With r²SCAN, we obtain for a neutral Mg vacancy in Mg6Ir2Pd (P-3m1) (site 2d at 1/3 2/3 0.43, Mg-rich) (remark: ends as Pd on Mg's site, 4.5 Å from a vacancy of Pd) a change in total magnetization of 0.0 μB.
With r²SCAN, we obtain for a neutral missing Ge atom (VGe) in Co3Ge2 (R-3m) (site 6c at 0 0 0.12, Ge-rich) (remark: ends as Co on Ge's site, 4.3 Å from a vacancy of Co) a change in total magnetization of 4.5 μB.
With r²SCAN, we obtain for a neutral Al vacancy in Fe2AlB2 (Cmmm) (Al-rich) (remark: ends as Fe on Al's site, 4.8 Å from a vacancy of Fe) a change in total magnetization of 1.2 μB.
With r²SCAN, we obtain for a neutral missing Hf atom (VHf) in Hf2Ti2C3 (C2/m) (Hf-rich) (remark: ends as Ti on Hf's site beside a vacancy of Ti) a change in total magnetization of 0.0 μB.
Calculations on a neutral Zr vacancy in ZrNiCu (Cmcm) (Zr-rich) with r²SCAN (remark: ends as Cu on Zr's site beside a vacancy of Cu) yield a change in total magnetization of 0.0 μB.
With r²SCAN, we obtain for a neutral missing Mg atom (VMg) in Mg2TiIr5B2 (P4/mbm) (Mg-rich) (remark: ends as Ti on Mg's site beside a vacancy of Ti) a change in total magnetization of 0.0 μB.
Calculations on a neutral missing Cr atom (VCr) in CuInCr4Se8 (F-43m) (Cr-rich) with r²SCAN (remark: ends as In on Cr's site, 4.4 Å from a vacancy of In) yield a change in total magnetization of -5.9 μB.
Calculations on a neutral missing Sb atom (VSb) in permingeatite (Cu3SbSe4) (Sb-rich) with r²SCAN (remark: ends as Cu on Sb's site beside a vacancy of Cu) yield a change in total magnetization of 0.0 μB.
With r²SCAN, we obtain for a neutral missing Al atom (Va(Al)) in Mn2VAl (Fm-3m) (Al-rich) (remark: ends as V on Al's site beside a vacancy of V) a change in total magnetization of 0.6 μB.
With r²SCAN, we obtain for a neutral missing Ca atom (VCa) in Ca2Cu2Ag (C2/c) (Ca-rich) (remark: ends as Cu on Ca's site beside a vacancy of Cu) a change in total magnetization of 0.0 μB.
Calculations on a neutral missing Pt atom (VPt) in Ni3PtSi4 (P2_1/m) (Pt-rich) with r²SCAN (remark: ends as Ni on Pt's site, 4.4 Å from a vacancy of Ni) yield a change in total magnetization of 0.0 μB.
With r²SCAN, we obtain for a neutral missing Si atom (VSi) in Ag2ZnSiO4 (I-4) (Si-rich) (remark: ends as Ag on Si's site, 4.1 Å from a vacancy of Ag) a change in total magnetization of 2 μB.
With r²SCAN, we obtain for a neutral missing Sc atom (VSc) in perovskite yttrium orthoscandate (Sc-rich) (remark: ends as Y on Sc's site beside a vacancy of Y) a change in total magnetization of 1 μB.
With r²SCAN, we obtain for a neutral Si vacancy in Nb5Si3B (P63/mcm) (Si-rich) (remark: ends as B on Si's site beside a vacancy of B) a change in total magnetization of 0.0 μB.